First-principles data

* Rh in Fm-3m, solute Co on the (111) surface, unreconstructed, with the B step (close-packed, with a triangular microfacet), on the vicinal (332) surface with terraces 12.3 Å wide, one Co per 8.0 Å of step, with Co attached to the step as an adatom: LDA on rescaled PBEsol geometries magnetic moment of Co 1.8 μB